Calculated properties

chalcopyrite zinc silicon phosphide / WC / formation energy per atom: -0.3 eV/atom; vs experiment: formation enthalpy = -123.9 kJ/mol
YSbO$_4$ [I4$_1$/a] / AM05 (remark: doubtful: it includes the strain energy of another functional's geometry) / formation energy per atom: -2.3 eV/atom
Ta3V3Se4 [Amm2] / rVV10 / formation energy per atom: -0.4 eV/atom
VRh [P2/m] / LDA (remark: doubtful: it includes the strain energy of another functional's geometry) / formation energy per atom: -0.4 eV/atom
Cu2Zn3 [P-3m1] / PET-OMAD-S (machine-learned potential) / formation energy per atom: 0.0 eV/atom; vs experiment: Cu2Zn3 (phase not stated): formation enthalpy = -16 kcal/mol (298 K)
SrPt$_2$B$_2$C [I4/mmm] / MS-PBEl / formation energy per atom: -0.5 eV/atom
ZrTi$_2$Si$_6$ [C222] / r²SCAN+rVV10 / formation energy per atom: -0.5 eV/atom
Fe$_2$Ni$_3$ [I4/mmm] / r2SCAN / formation energy per atom: -0.1 eV/atom